Calculated properties

Q: What does r2SCAN give for a WC-type tantalum monoarsenide(20-21) slab?
A: The surface energy is 2.1 J/m².

Task: estimate the r2SCAN+rVV10 result for a CdAgCsTe₂(011) slab (Pnma).
Answer: surface energy 0.4 J/m²

Task: estimate the r2SCAN result for a BeZnS₂(122) slab (Pmn2₁).
Answer: surface energy 0.6 J/m²

Task: estimate the r2SCAN result for a Ti₂CdO₅(021) slab (Cmcm).
Answer: surface energy 0.8 J/m²

Q: What does r2SCAN give for a Ga₂Nb₄C(110) slab (Fd-3m)?
A: The surface energy is 2.4 J/m².

Task: estimate the r2SCAN result for a Th₃PoO₈(112) slab (Cm).
Answer: surface energy 0.9 J/m²

Task: estimate the r2SCAN result for the (320) surface of MgRuN2 (Pna21).
Answer: surface energy 1.1 J/m²

Q: What does r2SCAN give for an Al₆NbZr(112) slab (P4/mmm)?
A: The surface energy is 1.7 J/m².